Calculated properties

low-cristobalite SiO$_{2}$(101) (single-silanol coverage: 4.9 nm⁻²), band of the Hf-C stretch of CH bonded to two C and Hf (mixed with the skeletal bend at CH bonded to two C and Hf; 2 modes per cell) at the reacting site after the step O-H* + HfCp2Me2 → O-Hf(C5H5)2Me* + CH4, 1.6 nm² per periodic cell
functional: r2SCAN+rVV10
remark: not checked against measurements; the product may have lower forms; less sure, as it couples to atoms that were held
infrared intensity per cell for polarization perpendicular to the surface: 1.8 km/mol

amorphous InGaZnO4 with 6.9 OH per nm², band of the O-H stretch of hydrogen-bonded OH bonded to Ga and In (one mode per cell) at the reacting site before the step O-SiH2(NHtBu)* + H2O → O-SiH2(OH)* + tBuNH2 (earlier: SiH2(NHtBu)2 binds at O-H and loses NHtBu as tBuNH2), 1.2 nm² cell
functional: PBEsol
remark: not checked against measurements; one small patch, and a learned potential made the glass; rough, from few k-points
IR intensity per cell summed over both in-plane directions: 2000 km/mol

bare Ru(0001) surface, band of the C-H stretch of CH3 bonded to C (the higher in wavenumber of 2 such; 2 modes per cell) at the reacting site after the step SiH3(NiPr2) → SiH3* + NiPr2*, 1.0 nm² per periodic cell
functional: r2SCAN+rVV10
remark: not checked against measurements; the product may have lower forms
infrared intensity per cell for polarization perpendicular to the surface: 29 km/mol

β-Si3N4(0001) with 6.0 NH2 and 6.0 NH per nm², band of the Si-N stretch of NH2 bonded to Si (mixed with the rock of CH3 bonded to Si; one mode per cell) at the reacting site after the step N-H* + SiMe3Cl → N-SiMe3* + HCl, 1.5 nm² cell
functional: PBEsol
remark: not checked against measurements; the product may have lower forms
infrared intensity per cell for polarization perpendicular to the surface: 9.7 km/mol

Si(100)-2×1 saturated with one NH$_{2}$ and one H per dimer (NH$_{2}$ groups aligned on one side of the row), band of the N-C stretch of CH3 bonded to N (mixed with the C-C stretch of CH3 bonded to C; N-C stretch of CH2 bonded to C and N; 2 modes per cell) at the reacting site after the step N-H* + Hf(NEtMe)4 → N-Hf(NEtMe)3* + HNEtMe, 1.2 nm² per periodic cell
functional: r2SCAN+rVV10
remark: not checked against measurements; the product may have lower forms
infrared intensity per cell for polarization perpendicular to the surface: 12 km/mol

bare Mo(110) surface, band of the symmetric Mo-Cl stretch of Cl bonded to three Mo (mixed with the symmetric W-Cl stretch of Cl bonded to Mo and W; one mode per cell) at the reacting site before the step WCl4* → WCl3* + Cl* (earlier: WCl5 dissociates at its bond to Cl), 1.1 nm² per periodic cell
functional: PBEsol
remark: not checked against measurements
infrared intensity per cell for polarization perpendicular to the surface: 1.8 km/mol

OH-covered monoclinic HfO$_{2}$($\bar{1}$11) (2.3 terminal OH nm⁻², 2.3 bridging OH nm⁻²), band of the skeletal bend at C bonded to Mo and O (mixed with the skeletal bend at Mo bonded to five C and O; the 2nd highest in wavenumber of 4 such; one mode per cell) at the reacting site after the step Mo(CO)6 → Mo(CO)5* + CO, 1.3 nm² per periodic cell
functional: PBEsol
remark: not checked against measurements; the product may have lower forms
infrared intensity per cell for polarization perpendicular to the surface: 0.7 km/mol